| Compound | Symmetry | Case | Functional | Remark | Result | expt. |
|---|---|---|---|---|---|---|
| PtRh7 | Fm-3m | Pd replacing Pt, 1 in 4 | HSE06 | - | substitution energy 0.5 eV | - |
| NbSe2 | P63/mmc | Ru substituting for Nb (site 2 of 2), 1 in 16 | OFR2 | - | density of states within about 0.4 eV of the Fermi level 0.514 states/eV per atom | - |
| Ni8Mo | I4/mmm | - | r2SCAN | - | lattice constant a 7.455 Å; lattice constant c 3.533 Å | - |
| Hf3Zr2TaN6 | P3m1 | - | HSE06 | - | formation energy -1.7 eV per atom | - |
| Pt3Ru5 | Cmm2 | neutral Pt-on-Ru antisite defect (next to 6 Pt and 6 Ru), 32-atom cell | r2SCAN | - | mean outward shift of the defect site's first shell of neighbours 0.026 Å; largest shift of a host atom 0.036 Å | - |
| Sn2V | P6222 | - | PBEsol+DMFT | - | largest lasting moment of a d shell in the paramagnet 0.935 μB; largest instantaneous moment of a d shell 2.256 μB; mass enhancement of the quasiparticles 1.888 | - |
| zincblende CdS | F-43m | Ge replacing S, 1 in 16 | r2SCAN | - | lattice constant a 5.911 Å; mean distance from the doped site to its 4 nearest neighbours 2.643 Å; change in volume per atom 1.195 % | - |
| AlCdAgTe3 | Cm | (0 1 0) face, 6.6 Å film | PBEsol | - | surface energy 0.3 J/m² | - |
| Sc2InN3 | Pmmn | (010) surface, 4.5 Å film | PBEsol | - | theoretical band gap 1.2 eV | - |
| TbNiAl2 | Cmcm | - | HSE06 | - | net magnetic moment 1.6 μB per atom | saturation moment per atom 1.75 μB (MgCuAl2 type, polycrystal, 2 K, in 90 kOe field, magnetization) |
| Pd4Nb | I4/m | (1 0 0) face, 9.4 Å film | HSE06 | - | work function 4.2 eV | - |
| rocksalt YN | Fm-3m | Ce replacing Y, 1 in 16 | PBEsol | doubtful | net spin moment of the cell 0.163 μB; largest spin moment on one atom 0.033 μB | - |